First-principles data

Crystal	Space group	Case	Functional	Remark	p-orbital spin population in the atom's PAW sphere [electrons]
beta-Si3N4	P6_3/m	O_N–P_Si, charge -1, spin 1/2, on the N site with 3 Si at a mean 1.73 Å, about C1 symmetry, nucleus: N with 3 Si at 1.72 to 1.74 Å, 3.03 Å from the atom with the most spin	HSE06 hybrid DFT	this charge is never the stable one	0.020
β-Ga2O3	C2/m	vacancy of Ga, charge 0, spin 1/2, on the Ga site with 4 O at a mean 1.84 Å, about C1 symmetry, nucleus: O with 1 O at 1.31 Å and 1 Ga at 2.20 Å, with the most spin	HSE06 hybrid DFT	this charge is never the stable one	0.490
ZrHfO4	Pc	Si_Hf, polar orthorhombic phase, Hf and Zr in alternate (001) planes, charge +1, spin 1/2, about C1 symmetry, nucleus: O with 1 Hf at 2.04 Å, 1 Zr at 2.14 Å and 1 O at 2.31 Å, with the most spin	HSE06 hybrid DFT	-	0.597
monoclinic HfO2	P21/c	interstitial O, charge +1, spin 1/2, about C1 symmetry, nucleus: O with 3 Hf at 2.07 to 2.13 Å and 1 O at 2.20 Å, 2.2 Å from the atom with the most spin	HSE06 hybrid DFT	-	0.175
ZnO	-	Ga_Zn–Va_Zn, charge +1, spin 1, about Cs symmetry, nucleus: O with 3 Zn at 1.89 to 1.91 Å, 3.49 Å from the atom with the most spin	HSE06 hybrid DFT	-	0.036
alpha-quartz SiO2	P3221	C on Si's site next to a vacancy of Si, charge -3, spin 1/2, about C1 symmetry, nucleus: O with 1 Si at 1.60 Å, with the most spin	HSE06 hybrid DFT	HSE06, which gave the structure, may spread the hole too far	0.497
MgO	-	C_O, charge +1, spin 3/2, about Oh symmetry, nucleus: O with 6 Mg at 2.10 to 2.13 Å, 2.96 Å from the atom with the most spin, mean of 12 alike	HSE06 hybrid DFT	-	0.035
sinoite (Si2N2O)	-	Va_N–H_i, charge +1, spin 1/2, about C1 symmetry, nucleus: O with 2 Si at 1.59 to 1.64 Å, 4.62 Å from the atom with the most spin	HSE06 hybrid DFT	this charge is never the stable one	0.026
ZnGaInO4	P2/m	Al_Ga–Va_Ga, Ga and Zn ordered in rows, charge -2, spin 1/2, about Cs symmetry, nucleus: O with 1 Al at 1.91 Å and 3 In at 2.21 to 2.24 Å, 2.61 Å from the atom with the most spin	HSE06 hybrid DFT	-	0.036
monoclinic ZrO2	P2_1/c	As_Zr, charge -2, spin 1/2, about C1 symmetry, nucleus: O with 3 Zr at 2.06 to 2.16 Å, 2.97 Å from the atom with the most spin	HSE06 hybrid DFT	this charge is never the stable one	0.007
GaN	-	Fe_Ga–Va_N, charge +3, spin 5/2, about C3v symmetry, nucleus: N with 4 Ga at 1.99 to 2.08 Å and 1 Fe at 2.33 Å, 2.33 Å from the atom with the most spin	HSE06 hybrid DFT	-	0.084
bixbyite Y2O3	-	Va_O, charge +1, spin 1/2, about C1 symmetry, nucleus: O with 4 Y at 2.24 to 2.34 Å, 2.31 Å from the atom with the most spin	HSE06 hybrid DFT	-	0.006
θ-Al2O3	C2/m	vacancy of Al next to a vacancy of O, charge +1, spin 1, on the Al site with 4 O at a mean 1.77 Å and the O site with 3 Al at a mean 1.83 Å, about C1 symmetry, nucleus: O with 4 Al at 1.80 to 2.03 Å, 2.63 Å from the atom with the most spin	HSE06 hybrid DFT	-	0.025